| Formula | Symmetry | System | Theory | Remark | Result |
|---|---|---|---|---|---|
| tetragonal Ti2Ag | I4/mmm | - | PBEsol | - | DOS near EF (about ±0.2 eV) 0.728 states/eV per atom; mean carrier speed at the Fermi energy 3.214 10⁵ m/s |
| β-Cr2N | P-31m | - | LDA | - | DOS near EF (about ±0.2 eV) 1.024 states/eV per atom |
| cubic TiRh7 | Fm-3m | - | AM05 | doubtful: the k-mesh, or the interpolation on it, may be too coarse | DOS near EF (about ±0.2 eV) 0.846 states/eV per atom |
| trigonal Hf2NbSe3Te3 | P3m1 | (0001) in-plane biaxial strain of +2% | LDA | - | DOS near EF (about ±0.2 eV) 0.457 states/eV per atom |